Computed values

Within PBEsol+DMFT at 600 K, paramagnetic, magnesium manganese(III) oxide (MgMn2O4) in I4_1/amd is found to have a largest instantaneous local moment along one axis by DMFT of 3.98 μB, a paramagnet's largest lasting local moment along one axis by DMFT of 3.9 μB and a gap of the paramagnet by DMFT of 2.3 eV. Mn3S4 in P-1 was studied in PBEsol+DMFT at 600 K, paramagnetic, where its largest instantaneous local moment along one axis by DMFT equals 4.66 μB, its paramagnet's largest lasting local moment along one axis by DMFT equals 4.6 μB and its gap of the paramagnet by DMFT equals 0.2 eV. Within PBEsol+DMFT at 600 K, paramagnetic, NaCo2As3O10 in P-1 is found to have a largest instantaneous local moment along one axis by DMFT of 2.90 μB, a paramagnet's largest lasting local moment along one axis by DMFT of 2.9 μB and a gap of the paramagnet by DMFT of 2.5 eV. Within PBEsol+DMFT at 600 K, paramagnetic, CdCl2-type nickelous chloride is found to have a largest instantaneous local moment along one axis by DMFT of 1.90 μB, a paramagnet's largest lasting local moment along one axis by DMFT of 1.9 μB and a gap of the paramagnet by DMFT of 4.3 eV. As measured, it has a band gap of 4.7 eV.